First-principles data

With MACE-MPA-0 (machine-learned potential), we obtain for NiAg2Al5 [Pmm2] (-2.4% biaxial strain in the (001) plane) a strain-induced change in total energy of 5.387 meV atom⁻¹ and a mean in-plane stress (negative in compression) of -2.133 GPa.
Calculations on WV2ReS8 [Pmm2] with rev-vdW-DF2 yield a formation energy from the elements of -0.97 eV per atom.